Computed values

We ran r2SCAN+rVV10 on the (116) surface of PrAg2Sn2 in I4/mmm and found that its work function is 4.03 eV.
When PKU-5 (Al4B6O15) is calculated with r2SCAN, of the electrons alone, at long wavelengths, the Δn is 0.060 and the real part of the refractive index is 1.607.
When Ruddlesden-Popper Ca₃Ti₂O₇ is calculated with DFT (r2SCAN), the κ_lat along the a axis at 300 K from the phonon Boltzmann equation in r2SCAN is 3.32 W/(m K), the component of the lattice thermal conductivity tensor along b at 300 K (DFT-r2SCAN, BTE) is 3.57 W/(m K), the κL,c(300 K) from DFT (r2SCAN) + phonon BTE is 3.63 W/(m K), the thermal-conductivity-weighted median phonon mean free path at 300 K from r2SCAN BTE calculations is 16.3 nm, the isotropic average of the lattice thermal conductivity tensor at 300 K without isotopic disorder (phonon Boltzmann equation, r2SCAN meta-GGA) is 3.51 W/(m K) and the Γ_4ph/Γ_total of heat-carrying phonons at 300 K (r2SCAN, BTE) is 8.6 %.
When K2Mg3SiP4 in Ibam is calculated with DFT (r2SCAN), the V/N is 24.3 Å3/atom.
We ran r2SCAN+rVV10 on rhombohedral Ba₃Te₂O₉ in R3̄c and found that its pressure coefficient of the mean refractive index is 6.85 10⁻³ per GPa, its max. stress optical coefficient (SOC) is 10.1 per TPa, its max. AOFM for longitudinal acoustic waves is 3.91 10⁻¹⁵ s³/kg and its max. Brillouin FOM (n⁷p²/ρv) is 105.4 10⁻⁹ m² s/kg.
When rhombohedral intermetallic La₂MgNi₉ in R3m is calculated with DFT (r2SCAN), the shear elastic modulus is 50 GPa and the elastic modulus (E) is 132 GPa.
We ran DFT-PBEsol on the (110) surface of Co2ZnSi in P4/mmm (no spin) and found that its work function is 4.92 eV.
We ran r2SCAN+rVV10 on rhombohedral InSb₂Te₄ in R3̄m and found that its shear elastic modulus is 14 GPa and its elastic modulus (E) is 38 GPa.
When rhombohedral Al₂CS in R3̄m is calculated with DFT (r2SCAN), the E_f is -0.73 eV atom⁻¹.
We ran r2SCANh on LuTiTaO6 in P21/c and found that its low-frequency dielectric constant is 22.7.
When a (0001) slab of hexagonal thallium scandium sulfide (TlScS₂) in P6₃/mmc is calculated with r2SCAN+rVV10, the surface energy γ is 0.34 J m⁻².
When orthorhombic magnesium zinc tin oxide (MgZnSnO₄) in Imma is calculated with G₀W₀@r2SCAN, the minimum vertical gap from one-shot GW before the excitonic correction is 4.73 eV.